Computed values

## 4H-silicon carbide, Ir interstitial, μ_tot(q = +3) = 0 μB, μ_tot(q = +2) = 1 μB
r²SCAN + one-dimensional multiphonon theory with HSE06 coupling results
remark: one charge is never the lowest (negative U); the carrier changes its orbital on the way; the repulsion is overstated; such values missed their lab check badly, and real capture can be far faster
hole capture cross-section σp at 300 K via direct multiphonon emission, defect charge q = +2 before capture: 1.6e-21 cm²

## beta-silicon nitride, Y substituting for Si, μ_tot(q = 0) = 1 μB, μ_tot(q = -1) = 0 μB
r²SCAN + one-dimensional multiphonon theory with HSE06 coupling results
remark: from an extrapolated curve; near or past the s-wave limit, so it only shows fast capture; such values missed their lab check badly, and real capture can be far faster
hole capture cross-section σp at 300 K via direct multiphonon emission, defect charge q = -1 before capture: 1.7e-14 cm²

## HfO2 [Pca21], vacancy of O, on the O site with 4 Hf neighbours at a mean 2.18 Å, net spin 1 μB at charge -1 and 0 μB at charge -2
DD-r²SCAN + one-dimensional multiphonon theory with HSE06 coupling results
remark: such values missed their lab check badly, and real capture can be far faster
direct non-radiative multiphonon capture cross-section for electrons at 300 K, defect initially in charge state -1: 3e-17 cm²

## gallium nitride (GaN), antisite Ga on the N sublattice, μ_tot(q = +2) = 2 μB, μ_tot(q = +1) = 3 μB
r²SCAN + one-dimensional multiphonon theory with HSE06 coupling results
remark: the carrier changes its orbital on the way; from an extrapolated curve; such values missed their lab check badly, and real capture can be far faster
hole capture cross-section σp at 300 K via direct multiphonon emission, defect charge q = +1 before capture: 1.5e-19 cm²

## silicon (Si), B interstitial, μ_tot(q = 0) = 1 μB, μ_tot(q = -1) = 0 μB
HSE06 + one-dimensional multiphonon theory results
remark: one charge is never the lowest (negative U); from an extrapolated curve; such values missed their lab check badly, and real capture can be far faster
direct non-radiative multiphonon capture cross-section for electrons at 300 K, defect initially in charge state 0: 1.7e-14 cm²
direct non-radiative multiphonon capture cross-section for electrons at 150 K, defect initially in charge state 0: 2.1e-14 cm²
direct non-radiative multiphonon capture cross-section for electrons at 450 K, defect initially in charge state 0: 1.4e-14 cm²
electron capture coefficient Cn at 300 K by direct multiphonon capture, initial charge state 0: 3.5e-07 cm³/s
Ea of the electron capture cross section around 300 K, defect initially in charge state 0: -0.01 eV

## IGZO (InGaZnO4) [No. 10], Ag substituting for Ga, cation-ordered structure, total magnetic moment 0 μB for q = 0 and 1 μB for q = -1
r²SCAN + one-dimensional multiphonon theory with HSE06 coupling results
remark: other routes probably dominate; such values missed their lab check badly, and real capture can be far faster
hole capture cross-section σp at 300 K via direct multiphonon emission, defect charge q = -1 before capture: 6.4e-17 cm²

## alpha-quartz silica, Pt interstitial, μ_tot(q = 0) = 0 μB, μ_tot(q = -1) = 1 μB
r²SCAN + one-dimensional multiphonon theory with HSE06 coupling results
remark: one charge is never the lowest (negative U); one vibration describes it poorly; from an extrapolated curve; near or past the s-wave limit, so it only shows fast capture; such values missed their lab check badly, and real capture can be far faster
direct non-radiative multiphonon capture cross-section for electrons at 300 K, defect initially in charge state 0: 1.4e-15 cm²